DFT results

r²SCAN with semicore states predicts that an O atom (bonded to 1 In, 1 Ga and 1 Zn at 1.84 to 2.15 Å) in amorphous InGaZnO4 of low density (5.53 g/cm³) (defect-free, quenched sample 4) (remark: such values missed their lab check; a learned potential made the glass) has a quadrupole coupling C_Q of ¹⁷O of 5.61 MHz.